Calculated properties

| Formula | Space group | Case | Method | Result |
|---|---|---|---|---|
| ordered Cd0.5Zn0.5S | P-4m2 | ε_biax = +0.8% in the (110) plane | PBEsol | lattice parameter a 3.926 Å; lattice parameter c 11.41 Å; ρ 4.568 g cm⁻³; mean nearest-neighbour (NN) spacing 2.407 Å; minimum first-shell coordination distance d_min of Cd 2.511 Å; distance from Cd to its farthest first-shell neighbor 2.516 Å |
| CuVTe2 | P2_1/m | parallel magnetic moments | PBEsol | lattice parameter a 6.635 Å; unit-cell parameter b 3.975 Å; lattice parameter c 6.925 Å; ρ 7.072 g cm⁻³; mean nearest-neighbour (NN) spacing 2.592 Å |